| formula | symmetry | functional | mean free path of electrons at 300 K in r2SCAN [nm] |
|---|---|---|---|
| LiPtAl2 | Fm-3m | phonons alone in r2SCAN, at 300 K | 18.8 |
| LiMgAg2 | Fm-3m | phonons alone in r2SCAN, at 300 K | 15.6 |
| Li3Pt2 | R-3m | phonons alone in r2SCAN, at 300 K | 22.9 |
| Li2RhH2 | I4/mmm | phonons alone in r2SCAN, at 300 K | 16.8 |
| BaSn5 | P6/mmm | phonons alone in r2SCAN, at 300 K | 2.9 |
| ScSbTe | P4/nmm | phonons alone in r2SCAN, at 300 K | 14.9 |
| ScNbB4 | Pmmm | phonons alone in r2SCAN, at 300 K | 30.1 |
| LiYTl2 | Fm-3m | phonons alone in r2SCAN, at 300 K | 9.9 |
| Lu2InH2 | I4/mmm | phonons alone in r2SCAN, at 300 K | 9.8 |
| AuCdSb | F-43m | phonons alone in r2SCAN, at 300 K | 8.8 |
| IrCuBe2 | P4/mmm | phonons alone in r2SCAN, at 300 K | 15.2 |
| beta-niobium monohydride | - | phonons alone in r2SCAN, at 300 K | 13.8 |
| K2Cd2SnP | P4mm | phonons alone in r2SCAN, at 300 K | 12.1 |
| Pt4ZnGaSi | P4/mmm | phonons alone in r2SCAN, at 300 K | 27.0 |
| half-Heusler ZrRuSb | - | phonons alone in r2SCAN, at 300 K | 1.7 |
| BaZnGaPb2 | I4mm | phonons alone in r2SCAN, at 300 K | 11.7 |
| BaAcPt2Sb2 | P-3m1 | phonons alone in r2SCAN, at 300 K | 12.3 |
| dibarium nitride | R-3m | phonons alone in r2SCAN, at 300 K | 7.1 |
| Y2H2O | P-3m1 | phonons alone in r2SCAN, at 300 K | 13.0 |
| Na2PtH2 | I4/mmm | phonons alone in r2SCAN, at 300 K | 40.5 |
| LaRuSiH | P4/nmm | phonons alone in r2SCAN, at 300 K | 7.0 |
| K3H | P-3m1 | phonons alone in r2SCAN, at 300 K | 45.7 |
| Sc2PbC | P6_3/mmc | phonons alone in r2SCAN, at 300 K | 7.9 |
| Sc5N4S | R-3m | phonons alone in r2SCAN, at 300 K | 9.2 |
| ZrTiAs | I4/mmm | phonons alone in r2SCAN, at 300 K | 9.4 |
| CaIn3 | Pm-3m | phonons alone in r2SCAN, at 300 K | 9.5 |
| LaRhGa3 | Cmcm | phonons alone in r2SCAN, at 300 K | 8.6 |
| FeSi-type ZrSb | - | phonons alone in r2SCAN, at 300 K | 8.4 |
| Sr2RhH4 | I4/mmm | phonons alone in r2SCAN, at 300 K | 11.2 |
| MgIn | P4/mmm | phonons alone in r2SCAN, at 300 K | 15.8 |
| Pd3BeH | P4/mmm | phonons alone in r2SCAN, at 300 K | 10.6 |
| CaPd5 | P6/mmm | phonons alone in r2SCAN, at 300 K | 6.1 |